Computed values

Compound	Symmetry	Case	Method	Remark	Result
β-Ga2O3	C2/m	interstitial P (P_i)	HSE06	this charge state isn't settled	d_min(P–O), q = +5 1.53 Å; d_min(P–O), q = +3 1.54 Å; d_min(P–O), q = +1 1.56 Å; d_min(P–O), q = -1 1.56 Å
tetragonal PbTiO3	P4mm	interstitial P	r2SCAN	-	d_min(P–O), q = +5 1.62 Å; d_min(P–O), q = +4 1.64 Å; d_min(P–O), q = +3 1.69 Å; d_min(P–O), q = -1 1.67 Å
ordered Hf0.5Zr0.5O2	P-1	interstitial P (P_i), ordered alloy	r2SCAN	-	d_min(P–O), q = +5 1.63 Å; d_min(P–O), q = +3 1.59 Å; d_min(P–O), q = +1 1.72 Å; d_min(P–O), q = -1 1.75 Å; d_min(P–Zr), q = -3 2.44 Å
c-In2O3	-	P dopant on an O site (P_O)	DD-RSH-CAM	-	d_min(P–O), q = +5 1.56 Å; phosphorus displacement from the lattice site in the +5 charge state 1.54 Å; d_min(P–O), q = +3 1.60 Å; phosphorus displacement from the lattice site in the +3 charge state 1.79 Å; d_min(P–O), q = +1 1.66 Å; phosphorus displacement from the lattice site in the +1 charge state 1.00 Å
Pb2ZrTiO6	R3m	P dopant on a Ti site (P_Ti)	HSE06	-	d_min(P–O), q = +1 1.68 Å; phosphorus displacement from the lattice site in the +1 charge state 0.14 Å; d_min(P–O), q = -1 1.56 Å; phosphorus displacement from the lattice site in the -1 charge state 1.42 Å